Computed values

We ran PBEsol on a C substitutional on S (site 1 of 3) in Cu2HgS4Si in Pmn21, orthorhombic (1 in every 16 substituted) and found that its substitution energy is 3.69 eV.
When a Bi substitutional on Se in Hg2SSe in I-42d, tetragonal (1 in every 10 substituted) is calculated with r²SCAN+D3(BJ)-ATM+SOC, the substitution energy is 1.73 eV.
We ran r²SCAN+SOC on a S substitutional on Te (site 1 of 2) in PSnTe2Y4 in P2/m, monoclinic (1 in every 8 substituted) (remark: doubtful: it includes the strain energy of another functional's geometry) and found that its substitution energy is -0.55 eV.
We ran r2SCAN on In substituting for Au in BaMgAu2Ga in I-4m2 (1 in 10) and found that its substitution energy is 0.64 eV.